LAK on r²SCAN geometries gives a Ga atom (bonded to 4 O at 1.83 to 1.92 Å) in low-density a-InGaZnO4 model with ρ = 5.24 g·cm⁻³ (defect-free, melt-quenched sample 7) (remark: such values missed their lab check; a learned potential made the glass) a quadrupole interaction constant C_Q of the ⁷¹Ga nucleus of 20.2 MHz.